DFT (PBEsol) run on N1 O1 P1 (Cc, monoclinic) finished: density = 2.66 g/cm3
r2SCAN+rVV10 run on As3 Ca2 Na1 (Cmcm, orthorhombic) finished: density = 3.55 g/cm3, signed distance to the hull of all other phases (positive above) = 124 meV per atom, cohesive energy (E_coh) = 3.36 eV/atom, total density of states (TDOS) at EF = 0.37 per eV per atom
r2SCAN meta-GGA run on As1 K1 Zn1 (P6_3/mmc, hexagonal) finished: density = 3.78 g/cm3, signed distance to the hull of all other phases (positive above) = -102 meV per atom
r2SCAN+U run on Li2MnF5 (C2/m) finished: density = 3.09 g/cm3, signed distance to the hull of all other phases (positive above) = 34 meV per atom
r2SCAN+rVV10 run on Bi1 I4 Li1 O12 (Cc, monoclinic) finished: density = 5.71 g/cm3, signed distance to the hull of all other phases (positive above) = 11 meV per atom, cohesive energy (E_coh) = 3.16 eV/atom
r2SCAN meta-GGA run on F9 Hg6 Ta1 Te4 (R3, rhombohedral) finished: density = 5.51 g/cm3, signed distance to the hull of all other phases (positive above) = 5 meV per atom, cohesive energy (E_coh) = 3.07 eV/atom
r2SCAN+U run on Ca2 Co1 O6 Ta1 (C2/m, monoclinic), spin-paired calculation finished: density = 6.24 g/cm3
r2SCAN meta-GGA run on half-Heusler HfRuSb finished: density = 10.74 g/cm3, signed distance to the hull of all other phases (positive above) = 58 meV per atom, cohesive energy (E_coh) = 5.67 eV/atom, total density of states (TDOS) at EF = 1.12 per eV per atom
r2SCAN+rVV10 run on ScSnO(BO3) (Pnma) finished: density = 4.20 g/cm3, signed distance to the hull of all other phases (positive above) = 95 meV per atom, cohesive energy (E_coh) = 6.32 eV/atom
r2SCAN+rVV10 run on B1 Cl2 K5 P2 (Cmmm, orthorhombic) finished: density = 1.85 g/cm3, signed distance to the hull of all other phases (positive above) = 55 meV per atom, cohesive energy (E_coh) = 3.25 eV/atom
r2SCAN+rVV10 run on As1 Hg1 Na1 (P6_3/mmc, hexagonal) finished: density = 6.85 g/cm3, signed distance to the hull of all other phases (positive above) = 23 meV per atom, cohesive energy (E_coh) = 1.96 eV/atom, total density of states (TDOS) at EF = 0.04 per eV per atom
r2SCAN meta-GGA run on Re2 Si2 Th1 (I4/mmm, tetragonal) finished: density = 12.32 g/cm3, signed distance to the hull of all other phases (positive above) = 94 meV per atom, cohesive energy (E_coh) = 6.59 eV/atom, total density of states (TDOS) at EF = 0.90 per eV per atom